Calculated properties

In₃Al₃PAs₅ in P3m1 by DFT (PBEsol) => electron effective mass m* 0.06 m₀